| Crystal | System | Functional | Average Born effective charge of N perpendicular to the c axis [e] | Mean Z*33 of N (3 ∥ c) [e] |
|---|---|---|---|---|
| yttrium-doped wurtzite Al0.67Sc0.33N (8.33% of cation sites) | (0001) layer biaxially strained by 0%, one Al28Sc16Y4N48 quasirandom cell, no configurational averaging | r²SCAN+rVV10 | -2.83 | -2.97 |
| wurtzite AlN with Zn on 8.33% of the cation sites and Zr on 8.33% of the cation sites | (0001) film at -3% biaxial strain, one quasi-random Al40Zn4Zr4N48 cell | r²SCAN+rVV10 | -2.61 | -2.78 |